Crystal	Space group	System	Functional	Remark	Result
STe₂Zn₃	P1, No. 1	-	DFT-HSE06	-	computed energy band gap 1.38 eV
inverse perovskite lithium barium hydride	-	-	HSE06@PBE	-	computed energy band gap 3.27 eV
dichromium boride	I4/mcm, No. 140	at a pressure of 4.5 GPa	DFT-PBEsol	-	D(E) averaged from about 0.2 eV below to about 0.2 eV above EF 0.847 states/eV per atom
PuRu	Pm3̄m, No. 221	uniaxial strain ε = +1.6% along [110]	DFT-r2SCAN	doubtful	D(E) averaged from about 0.2 eV below to about 0.2 eV above EF 1.588 states/eV per atom; avg. Fermi velocity vF 2.207 10⁵ m/s; spin polarization near the Fermi level 67.12 %; max. atomic spin moment ms 4.638 μB; energy relative to the unstrained structure 0.909 meV atom⁻¹; axial stress under uniaxial loading (tensile positive) 1.021 GPa